Within PBEsol, Al5 Ba5 P1 in P6̄m2, #187 is found to have an electronic density of states near the Fermi level (within about 0.4 eV) of 0.429 states/eV per atom.
A substitutional molybdenum impurity at the titanium site (MoTi) in cubic titanium trialuminide (substitution level 1/8) was studied in PBEsol, where its electronic density of states near the Fermi level (within about 0.4 eV) equals 0.594 states/eV per atom.
Within r2SCAN, a substitutional gallium impurity at the platinum site (GaPt) in Pd3 Pt1 in P6̄m2, #187 (substitution level 1/9) is found to have an electronic density of states near the Fermi level (within about 0.4 eV) of 1.528 states/eV per atom.
A substitutional bismuth impurity at the antimony site (BiSb) in As1 Hg1 Sb1 in P3m1, #156 (substitution level 1/9) was studied in r2SCAN (remark: doubtful), where its electronic density of states near the Fermi level (within about 0.4 eV) equals 0.250 states/eV per atom.
Within HSE06, a substitutional platinum impurity at the tungsten site (PtW) in tungsten diarsenide in C2/m, #12 (with 16.7% platinum) is found to have an electronic density of states near the Fermi level (within about 0.4 eV) of 0.277 states/eV per atom.
A neutral silicon vacancy (VSi) (5-fold site) in Al1 Ca2 Rh4 Si3 in P4̄m2, #115 (simulation box of 40 atoms) was studied in HSE06, where its electronic density of states near the Fermi level (within about 0.4 eV) equals 0.318 states/eV per atom.
ordered In₀.₂₅Al₀.₇₅BAs₂ in Cm, #8 was studied in r²SCAN+SOC, where its electronic density of states near the Fermi level (within about 0.4 eV) equals 0.056 states/eV per atom.
Within PBEsol, a neutral palladium vacancy (VPd) in Ga1 Pd2 Y2 in P4/mbm, #127 (simulation box of 30 atoms) is found to have an electronic density of states near the Fermi level (within about 0.4 eV) of 0.623 states/eV per atom.
Ca1 La2 Mg3 Pt4 in C222, #21 was studied in revTPSS, where its electronic density of states near the Fermi level (within about 0.4 eV) equals 0.521 states/eV per atom.
Within r2SCAN, a neutral Pd vacancy (next to 4 Au, 4 In and 6 Pd) in Pd5AuIn4 in P4/mmm (40-atom cell) is found to have an electronic density of states near the Fermi level (within about 0.4 eV) of 0.314 states/eV per atom.
Within LDA, 4H-elemental silver in P6₃/mmc, #194 is found to have an electronic density of states near the Fermi level (within about 0.4 eV) of 0.264 states/eV per atom.
Within r2SCAN, a substitutional gallium impurity at the silicon site (GaSi) in Ge2 Pd4 Si2 Zr3 in C2/m, #12 (substitution level 1/6) is found to have an electronic density of states near the Fermi level (within about 0.4 eV) of 0.355 states/eV per atom.
Within SG4, Al2 In4 N3 P3 in Cm, #8 is found to have an electronic density of states near the Fermi level (within about 0.4 eV) of 0.106 states/eV per atom.
SnSi2Ge3 in P21 was studied in v2-sregTM, where its electronic density of states near the Fermi level (within about 0.4 eV) equals 0.093 states/eV per atom.
TiCo in Pm-3m was studied in rVV10, where its electronic density of states near the Fermi level (within about 0.4 eV) equals 1.090 states/eV per atom, its spin polarisation in the vicinity of the Fermi level equals 19.00 % and its largest atomic spin magnetic moment equals 0.849 μ_B.
Hf substituting for Zr (8-fold site) in Zr5Pb3 in P63/mcm (1 in 20) was studied in PBEsol, where its electronic density of states near the Fermi level (within about 0.4 eV) equals 0.710 states/eV per atom.
A substitutional tantalum impurity at the gold site (TaAu) in L12 Au₃Cu (substitution level 1/24) was studied in PBEsol, where its electronic density of states near the Fermi level (within about 0.4 eV) equals 0.389 states/eV per atom.
Within r2SCAN, Mo8C3P in P422 is found to have an electronic density of states near the Fermi level (within about 0.4 eV) of 0.644 states/eV per atom.
A neutral aluminum-on-rhodium antisite defect (AlRh) in Al5 Rh1 W2 in P4/mmm, #123 (simulation box of 32 atoms) was studied in HSE06, where its electronic density of states near the Fermi level (within about 0.4 eV) equals 0.322 states/eV per atom.
Within optB88-vdW, Nb1 Rh5 Zr6 in C2/m, #12 is found to have an electronic density of states near the Fermi level (within about 0.4 eV) of 0.781 states/eV per atom.
A substitutional chlorine impurity at the oxygen site (ClO) (3-fold site) in Mn5 O8 in R3̄m, #166 (substitution level 1/16) was studied in MS-PBEl, where its electronic density of states near the Fermi level (within about 0.4 eV) equals 0.327 states/eV per atom, its spin polarisation in the vicinity of the Fermi level equals -41.38 %, its total magnetic moment per cell equals 31.46 μ_B and its largest atomic spin magnetic moment equals 4.213 μ_B.
A neutral Co-on-Zn antisite (site 2 of 3) in MgCo6Zn6 in Immm (26-atom cell) was studied in HSE06, where its electronic density of states near the Fermi level (within about 0.4 eV) equals 0.252 states/eV per atom, its spin polarisation in the vicinity of the Fermi level equals 9.86 %, its total magnetic moment per cell equals 22.7 μ_B and its largest atomic spin magnetic moment equals 2.046 μ_B.
A neutral native calcium interstitial (Caᵢ) in Al1 Ca2 Rh3 Si4 in P4̄m2, #115 (simulation box of 30 atoms) was studied in r²SCAN+SOC, where its electronic density of states near the Fermi level (within about 0.4 eV) equals 0.410 states/eV per atom.
Within WC, Zn substituting for Ni in ScNi2 in Fd-3m (25% Zn) is found to have an electronic density of states near the Fermi level (within about 0.4 eV) of 0.693 states/eV per atom.